Simulation summary

Compound; Case; Theory; Remark; Largest energy rise from any state to any later state along the reaction coordinate, including product desorption [eV]
hydroxylated α-Al2O3(0001), with 15.3 bridging OH per nm²; reaction O-H* + Ta(NtBu)(NMe2)3 → O-Ta(NtBu)(NMe2)2* + HNMe2 (first ligand exchange), 1.37 nm² cell; RPBE//r²SCAN+rVV10; "r2SCAN+rVV10 missed its lab check on barriers; a lower path may exist; includes a rearrangement after desorption"; 1.98